First-principles data

formula, case, theory, remark, ¹⁰¹Ru nuclear quadrupole coupling constant e²qQ/h [MHz]
monoclinic hafnium dioxide, "interstitial ruthenium atom, charge +1, spin 1/2, about Ci symmetry, nucleus: Ru with 4 O at 2.06 to 2.07 Å and 2 Hf at 2.52 Å, part of the defect and with the most spin", r2SCAN on HSE06 geometries, not checked against measurements, 189